Calculated properties

compound & space group & system & functional & remark & maximum zone-center phonon frequency (no LO-TO splitting) [1/cm] \\
\hline
GaB2N2P & I-4m2 & at 3 GPa & r²SCAN & without LO-TO splitting & 954 \\